First-principles data

1. V2O5 (#62): G0W0 with the Bethe-Salpeter equation (from r2SCAN) lowest direct excitonic transition energy from G₀W₀ and the Bethe–Salpeter equation 2.63 eV, calculated exciton binding energy included in the optical gap 1.21 eV
2. Cu8CoAl15O32 (#12): r2SCAN+U ρ 4.72 g/cm3, formation energy ΔEcp relative to the most competing phases 39 meV/atom
3. Li5Fe3Ti2O10 (#2): r2SCAN+U formation energy from the elements -2.37 eV atom⁻¹
4. SrMg15Ta8N24 (#1): r2SCANh magnetic moment per atom 0.00 μ_B/atom